Calculated properties

Compound; System; Functional; Remark; Ionization energy of occupied level 21, counted from the highest, degenerate levels grouped [eV]; Ionization energy of occupied level 22, counted from the highest, degenerate levels grouped [eV]; Ionization energy of occupied level 23, counted from the highest, degenerate levels grouped [eV]; Ionization energy of occupied level 24, counted from the highest, degenerate levels grouped [eV]; Ionization energy of occupied level 25, counted from the highest, degenerate levels grouped [eV]; Ionization energy of occupied level 26, counted from the highest, degenerate levels grouped [eV]
gaseous As(NEt2)2(OH); name: bis(diethylamino)(hydroxy)arsine; G0W0@ωB97X-D3(BJ)//ωB97X-D3(BJ); not checked against measurements; 20.2; 20.8; 23.1; 24.3; 27.6; 30.4